PbCl2-type barium fluoride, point defect Na(Ba) by r²SCAN with HSE06 band edges (remark: further charges may be stable) => ε(0/-) − E_v 2.38 eV, E_c − ε(0/-) 6.74 eV